DFT results

bare (010) surface of α-MoO₃, ligand transfer O* + POCl3 → O-POCl2* + Cl*, which hands Cl to a top Mo atom (originally bonded to 6 O), 1.29 nm^2 surface supercell by transition-state theory on HSE06-D3(BJ)//r²SCAN+rVV10 (remark: not checked against measurements; the slab may be too thin) → log10 of the pseudo-first-order rate constant in s⁻¹ per free site, from the gas at 1 Torr and 150 °C -22.2, log10 of the pseudo-first-order rate constant in s⁻¹ per free site, from the gas at 1 Torr and 250 °C -17.9, log10 of the pseudo-first-order rate constant in s⁻¹ per free site, from the gas at 1 Torr and 350 °C -14.9, log10 of the first-order rate constant in s⁻¹ for reaction of the adsorbed reactant at 150 °C -16.2, log10 of the first-order rate constant in s⁻¹ for reaction of the adsorbed reactant at 250 °C -10.8, log10 of the first-order rate constant in s⁻¹ for reaction of the adsorbed reactant at 350 °C -7.2